Formula	Symmetry	Theory	CBM effective mass [m₀]
CdClI	C2/m	optB88-vdW	0.27